Computed values

Calculations on Rh4InAs3 (space group Imm2) with DFT-r2SCAN yield a degree of cancellation of the positive thermal expansivity contribution by negative-γ phonon modes at T = 300 K (r2SCAN meta-GGA) of 0.00 %.
With DFT-r2SCAN, we obtain for CaB$_2$C$_6$ (space group Fmm2) a degree of cancellation of the positive thermal expansivity contribution by negative-γ phonon modes at T = 300 K (r2SCAN meta-GGA) of 3 %.